DFT results

r2SCAN+rVV10 run on (0001) TlZrTe₂ surface [R3m] finished: specific surface energy = 0.35 J m-2
r²SCAN run on (0 0 1) NbPtAu surface [P4/nmm] finished: specific surface energy = 0.80 J m-2
r2SCAN+rVV10 run on BiSF [R-3m], (0001) surface finished: specific surface energy = 0.13 J m-2
r2SCAN+rVV10 run on HgCdO2 [C2/m], (11-1) surface finished: specific surface energy = 0.63 J m-2
GGA-PBE run on (1 1 0) Zr₂Ir surface [I4/mmm] finished: specific surface energy = 1.62 J m-2
GGA-PBE run on (101̄0) MgZn2-type CeOs₂ surface finished: specific surface energy = 2.01 J m-2
r2SCAN+rVV10 run on gamma-In2S3 [P-3m1], (0001) surface finished: specific surface energy = 0.13 J m-2
r²SCAN run on (1 0 1) Ti₄MoSiSb₂ surface [I4/mcm] finished: specific surface energy = 1.57 J m-2
GGA-PBE run on (101̄2) ThAuSi surface [P6̄m2] finished: specific surface energy = 1.45 J m-2
r2SCAN+rVV10 run on IrB2 [I4/mmm], (114) surface finished: specific surface energy = 1.27 J m-2
r2SCAN+rVV10 run on (0 0 1) CsPtGe₃ surface [I4mm], terminated at a different atomic plane finished: specific surface energy = 0.56 J m-2
GGA-PBE run on Ca3Au2 [R-3], (0001) surface finished: specific surface energy = 0.59 J m-2
r2SCAN+rVV10 run on Cs2Cu(SH)S [C2/m], (001) surface finished: specific surface energy = 0.27 J m-2
GGA-PBE run on (1 0 3) BaNi₂Si₂ surface [I4/mmm], spin-paired calculation finished: specific surface energy = 0.70 J m-2
r²SCAN run on (1 1 1) ThAu surface [Cmcm] (remark: perhaps lowered by a distortion) finished: specific surface energy = 1.05 J m-2
GGA-PBE run on (0001) CsBa₂Sn₆ surface [P3̄m1], terminated at a different atomic plane finished: specific surface energy = 0.34 J m-2